Computed values

* Cs5SnAs2P in Pnma: r²SCAN+rVV10 G 7 GPa, Young's modulus 19 GPa
* MgMnPt₂O₆ in R3: r²SCAN+U G 62 GPa, Young's modulus 167 GPa
* Sc₂Pd₄PbGe in P4/mmm: r²SCAN G 34 GPa, Young's modulus 93 GPa
* TlSbO₂ in C2/c: r²SCAN G 12 GPa, Young's modulus 29 GPa
* LiSr2UO4N in Cmme: r²SCAN+U G 18 GPa, Young's modulus 51 GPa
* ScMoO₂ in C2/c: r²SCAN+U G 64 GPa, Young's modulus 167 GPa
* LiCu₂O₃ in Pmmn: r²SCAN G 47 GPa, Young's modulus 118 GPa
* BiTa₃S₆ in P6̄2m: r²SCAN G 49 GPa, Young's modulus 122 GPa
* DySi₃O in R3̄m: r²SCAN+rVV10 G 68 GPa, Young's modulus 168 GPa
* AgSbSe in Pnma: r²SCAN+rVV10 G 8 GPa, Young's modulus 24 GPa
* Nb₂Ni in Fmmm: r²SCAN G 64 GPa, Young's modulus 173 GPa
* NbWReS₆ in P2₁/m: r²SCAN G 29 GPa, Young's modulus 71 GPa
* RbNi2P2 in Cmcm: r²SCAN G 26 GPa, Young's modulus 66 GPa
* scandium monosulfide in P6₃/mmc: r²SCAN+rVV10 G 70 GPa, Young's modulus 173 GPa
* NdCu₂BS₄ in P3₁21: r²SCAN G 48 GPa, Young's modulus 122 GPa
* delafossite AgInO2 in R-3m: r²SCAN G 32 GPa, Young's modulus 88 GPa
* Ge₆As₂P₆Se₃ in P31m: r²SCAN+D4 G 18 GPa, Young's modulus 45 GPa
* IrSi2 in Fm-3m: r²SCAN G 28.4 GPa, Young's modulus 81.5 GPa
* MgRhIn in Fdd2: r²SCAN G 43 GPa, Young's modulus 114 GPa
* CuMoO₂ in R3̄m: r²SCAN G 80 GPa, Young's modulus 213 GPa
* Cs₂ZnPb in Cmcm: r²SCAN G 4 GPa, Young's modulus 10 GPa
* W₃Mo in Fm3̄m: r²SCAN G 153 GPa, Young's modulus 395 GPa
* Cs₂NaIrF₆ in Fm3̄m: r²SCAN G 22 GPa, Young's modulus 56 GPa
* ErYSe₂ in P4/mmm: r²SCAN G 35 GPa, Young's modulus 94 GPa
* PbSe₄ in P1: r²SCAN+rVV10 G 10 GPa, Young's modulus 26 GPa
* YPtSe in P4/nmm: r²SCAN+rVV10 G 38 GPa, Young's modulus 101 GPa
* Sr₃Be₄Si₄B₄O₂₁ in P2₁: r²SCAN G 81 GPa, Young's modulus 194 GPa
* La2MgO4 in Cmce: r²SCAN G 78 GPa, Young's modulus 195 GPa
* LiIr₂Sn₃ in P6₃/mmc: r²SCAN G 54 GPa, Young's modulus 143 GPa
* WP in P-6m2: r²SCAN G 156 GPa, Young's modulus 388 GPa
* Mg₂W₃O₈ in R3m: r²SCAN+U G 74.2 GPa, Young's modulus 192 GPa
* ZrFeRuSn in F-43m: r²SCAN+rVV10 G 103 GPa, Young's modulus 257 GPa